Simulation summary

RbO3 in P21 by r2SCAN → volume 17.6 Å³/atom
KBaRhO3 in C2/m by r2SCAN → volume 17.5 Å³/atom
Nb2VRu in P4/mmm by r2SCAN → volume 15.6 Å³/atom
YRhZn in P-62m by r2SCAN → volume 18.7 Å³/atom
Sr3Mg2In3 in Cmcm by r2SCAN → volume 32.2 Å³/atom
Ti3SnC2 MAX phase by r2SCAN → volume 13.3 Å³/atom
KZr2Te6 in Amm2 by r2SCAN+rVV10 → volume 31.3 Å³/atom
Ba2CoPtN in P4/mmm by r2SCAN → volume 23.0 Å³/atom
MnOAt2 in C2/m by r2SCAN+U+rVV10 → volume 29.9 Å³/atom
Cu2ZnB2O6 in P21/c by r2SCAN → volume 10.2 Å³/atom
Cs2PaU2S6 in C2/m by r2SCAN+rVV10 → volume 32.3 Å³/atom
Ba2Pd4CuGe3 in P-4m2 by r2SCAN → volume 20.7 Å³/atom
W2Ga5 in P4/mbm by r2SCAN → volume 15.9 Å³/atom
Sr6As3F in Cmc21 by r2SCAN+rVV10 → volume 32.9 Å³/atom
Sr5Pd2Bi5 in C2/m by r2SCAN+rVV10 → volume 31.6 Å³/atom
Pd2CuAg in P4/mmm by r2SCAN → volume 14.7 Å³/atom
Rb4CrS4 in P42/nmc by r2SCAN+rVV10 → volume 31.5 Å³/atom
Sr2PaVS6 in P21/c by r2SCAN → volume 23.6 Å³/atom
Li4TiTe3O12 in P2 by r2SCAN → volume 11.2 Å³/atom
LaMnAgSi2 in I-4m2 by r2SCAN → volume 19.3 Å³/atom
SrRh2SnSb in P4/nmm by r2SCAN → volume 22.0 Å³/atom
Tl2CaMgBr6 in R-3 by r2SCAN+rVV10 → volume 31.1 Å³/atom
half-Heusler TiNiPb in F-43m by r2SCAN → volume 18.0 Å³/atom
LaAuGa in P-6m2 by r2SCAN → volume 23.6 Å³/atom